Calculated properties

r2SCAN predicts that Pd3Au2In2 in R-3m, rhombohedral has a mean Bader basin volume V_Bader of Pd of 16.8 Å³, a mean Bader basin volume V_Bader of Au of 20.3 Å³ and a mean Bader basin volume V_Bader of In of 15.8 Å³.
r2SCAN predicts that CaY3Ir8 in R3m has a (ρλ)_max (worst transport axis) of 18.1 ×10⁻¹⁶ Ω m².
r2SCAN predicts that TiNiPt3 in C2/m, monoclinic has a principal component of the electric field gradient at the titanium site of 1.28 ×10²¹ V/m², a quadrupole asymmetry parameter for titanium of 0.24, a magnitude of the Ti quadrupole coupling constant of 7.63 MHz, a maximum titanium nuclear quadrupole resonance (NQR) frequency of 1.63 MHz, a principal component of the electric field gradient at the nickel site of 3.32 ×10²¹ V/m² and a quadrupole asymmetry parameter for nickel of 0.58.
r2SCAN gives K2ZrGe2O7 in C2/c, monoclinic a principal component of the electric field gradient at the potassium site of 1.72 ×10²¹ V/m², a quadrupole asymmetry parameter for potassium of 0.16, a magnitude of the K quadrupole coupling constant of 2.51 MHz, a maximum potassium nuclear quadrupole resonance (NQR) frequency of 1.26 MHz, a principal component of the electric field gradient at the zirconium site of -3.39 ×10²¹ V/m² and a quadrupole asymmetry parameter for zirconium of 0.99.
r2SCAN predicts that antiperovskite Mn3CuN has a magnetisation μ_0M of 2.04 T and a spin polarization at the Fermi level of -6 %.
r2SCAN gives ZnGaF6 in R-3, rhombohedral an energy above the convex hull of 82 meV/atom, a cohesive energy of 3.54 eV/atom and a ρ_calc of 4.43 g/cc.
r2SCAN gives SmPd2Ga2 in I4/mmm, tetragonal a bare intraband plasma frequency ħω_p of 5.47 eV, a minimum unscreened ħω_p over polarizations of 5.38 eV, a ħω of the lowest plasmon of 13.69 eV, a LSPR quality factor −ε′/ε″ (λ = 633 nm) of 1.1, a solar energy absorption of an opaque layer of 32 % and a visible transmittance T_vis at a film thickness of 10 nm of 48 %.
r2SCAN gives PuRuAsH2 in Cmcm, orthorhombic a N(E_F) of 0.51 per eV per atom.